HSE predicts that tetragonal TiRu₂Pt₂Al₃ [P4mm, #99] has a theoretical band gap of 0.00 eV.
r²SCANh predicts that cubic CdPo (cadmium polonide) [F4̄3m, #216] has a theoretical band gap of 0.39 eV.
HSE gives monoclinic Ta₂Nb₂Pt [Cm, #8] (+1.2% uniaxial strain along [010]) a theoretical band gap of 0.00 eV.
vdW-DF-cx predicts that SrNi2Si [Pmmn] has a theoretical band gap of 0.00 eV.
SCAN predicts that tetragonal Fe₃N₂ [I4/mmm, #139] (remark: not the ground state) has a theoretical band gap of 0.00 eV.
GGA-PBEsol predicts that monoclinic Hg₆SeSTe₄ [C2, #5] has a theoretical band gap of 0.47 eV.
GGA-PBEsol gives CsRb3AuICl2 [Pm] a theoretical band gap of 3.21 eV.
HSE gives trigonal Cs₃ClBr₂ [P3̄m1, #164] a theoretical band gap of 5.54 eV.
HSE predicts that tetragonal CaMgSF₂ [P4mm, #99] has a theoretical band gap of 4.77 eV.
HSE predicts that orthorhombic SrCaCdAsSb [Cmc2₁, #36] (+2% uniaxial strain along [100]) has a theoretical band gap of 1.21 eV.
r²SCAN gives In2Al2AsSb3 [R3m] a theoretical band gap of 0.00 eV.
PBEsol+D3(BJ) gives AlIn3Te4 [Pm-3m] a theoretical band gap of 0.00 eV.